Calculated properties

Crystal  System  Functional  Remark  Result
gaseous SnEt  name: ethyltin  binary-encounter-Bethe (BEB) theory on G0W0 levels//ωB97X-D3(BJ)  not checked against measurements  total electron-impact ionization cross section at 8 eV 0.449 Å²; total electron-impact ionization cross section at 10 eV 1.38 Å²; total electron-impact ionization cross section at 12 eV 2.31 Å²; total electron-impact ionization cross section at 15 eV 3.85 Å²; total electron-impact ionization cross section at 20 eV 6.53 Å²; total electron-impact ionization cross section at 30 eV 9.68 Å²
gaseous Cu(acac)(SMe2)  name: (acetylacetonato)(dimethyl sulfide)copper  binary-encounter-Bethe (BEB) theory on Hartree-Fock orbitals with an ωB97M-V threshold  not checked against measurements; its ionization threshold is unsure  total electron-impact ionization cross section at 8 eV 0.0659 Å²; total electron-impact ionization cross section at 10 eV 0.605 Å²
gaseous Cr(CO)5(NCMe)  name: (acetonitrile)pentacarbonylchromium  binary-encounter-Bethe (BEB) theory on G0W0 levels//ωB97X-D3(BJ)  not checked against measurements  total electron-impact ionization cross section at 8 eV 0.292 Å²; total electron-impact ionization cross section at 10 eV 1.07 Å²; total electron-impact ionization cross section at 12 eV 1.77 Å²; total electron-impact ionization cross section at 15 eV 3.09 Å²; total electron-impact ionization cross section at 20 eV 7.97 Å²; total electron-impact ionization cross section at 30 eV 16.2 Å²
gaseous WO(NH2)2  name: diamidooxotungsten  binary-encounter-Bethe (BEB) theory on G0W0 levels//ωB97X-D3(BJ)  not checked against measurements  total electron-impact ionization cross section at 8 eV 0.362 Å²; total electron-impact ionization cross section at 10 eV 0.996 Å²; total electron-impact ionization cross section at 12 eV 1.74 Å²; total electron-impact ionization cross section at 15 eV 3.37 Å²; total electron-impact ionization cross section at 20 eV 6.09 Å²; total electron-impact ionization cross section at 30 eV 9.70 Å²
gaseous CrCp(OH)  name: (cyclopentadienyl)(hydroxo)chromium  binary-encounter-Bethe (BEB) theory on G0W0 levels//ωB97X-D3(BJ)  not checked against measurements  total electron-impact ionization cross section at 8 eV 0.0537 Å²; total electron-impact ionization cross section at 10 eV 0.468 Å²; total electron-impact ionization cross section at 12 eV 1.44 Å²; total electron-impact ionization cross section at 15 eV 3.36 Å²; total electron-impact ionization cross section at 20 eV 7.04 Å²; total electron-impact ionization cross section at 30 eV 12.4 Å²
gaseous Ru(dmpd)2  name: bis(2,4-dimethylpentadienyl)ruthenium  binary-encounter-Bethe (BEB) theory on G0W0 levels//ωB97X-D3(BJ)  not checked against measurements  total electron-impact ionization cross section at 8 eV 0.264 Å²; total electron-impact ionization cross section at 10 eV 2.15 Å²; total electron-impact ionization cross section at 12 eV 4.58 Å²; total electron-impact ionization cross section at 15 eV 9.70 Å²; total electron-impact ionization cross section at 20 eV 19.9 Å²; total electron-impact ionization cross section at 30 eV 33.9 Å²
gaseous Mo(CO)5(NMe3)  name: pentacarbonyl(trimethylamine)molybdenum  binary-encounter-Bethe (BEB) theory on G0W0 levels//ωB97X-D3(BJ)  not checked against measurements  total electron-impact ionization cross section at 8 eV 0.261 Å²; total electron-impact ionization cross section at 10 eV 1.47 Å²; total electron-impact ionization cross section at 12 eV 2.67 Å²; total electron-impact ionization cross section at 15 eV 4.72 Å²; total electron-impact ionization cross section at 20 eV 11.1 Å²; total electron-impact ionization cross section at 30 eV 21.3 Å²
gaseous TaH2  name: tantalum dihydride  binary-encounter-Bethe (BEB) theory on G0W0 levels//ωB97X-D3(BJ)  not checked against measurements; a ground state's spin is unsure  total electron-impact ionization cross section at 8 eV 0.123 Å²; total electron-impact ionization cross section at 10 eV 0.856 Å²; total electron-impact ionization cross section at 12 eV 1.83 Å²; total electron-impact ionization cross section at 15 eV 3.45 Å²; total electron-impact ionization cross section at 20 eV 5.35 Å²; total electron-impact ionization cross section at 30 eV 7.18 Å²
gaseous Ni(PMe3)  name: (trimethylphosphine)nickel  binary-encounter-Bethe (BEB) theory on G0W0 levels//ωB97X-D3(BJ)  not checked against measurements; a ground state's spin is unsure  total electron-impact ionization cross section at 8 eV 1.26 Å²; total electron-impact ionization cross section at 10 eV 2.26 Å²; total electron-impact ionization cross section at 12 eV 3.33 Å²; total electron-impact ionization cross section at 15 eV 5.38 Å²; total electron-impact ionization cross section at 20 eV 9.54 Å²; total electron-impact ionization cross section at 30 eV 15.3 Å²
gaseous Sn(OAc)  name: (acetato)tin  binary-encounter-Bethe (BEB) theory on G0W0 levels//ωB97X-D3(BJ)  not checked against measurements  total electron-impact ionization cross section at 8 eV 0.379 Å²; total electron-impact ionization cross section at 10 eV 0.953 Å²; total electron-impact ionization cross section at 12 eV 1.64 Å²; total electron-impact ionization cross section at 15 eV 2.90 Å²; total electron-impact ionization cross section at 20 eV 5.42 Å²; total electron-impact ionization cross section at 30 eV 8.91 Å²